{"formula": "SiO2(101) (α-cristobalite, 4.9 single silanols/nm²)", "case": "band of the antisymmetric C-H stretch of CH3 bonded to In (4 modes per cell) at the reacting site after the step O-SiMe3* + InMe3 → O-InMe2* + SiMe4 (earlier: SiMe3(NMe2) binds at O-H and loses NMe2 as HNMe2), cell area 1.6 nm²", "xc": "PBEsol", "remark": "not checked against measurements; another conformer than in r2SCAN+rVV10; the product may have lower forms; rough, from few k-points", "in-plane IR intensity per cell (x + y) [km/mol]": 4.7}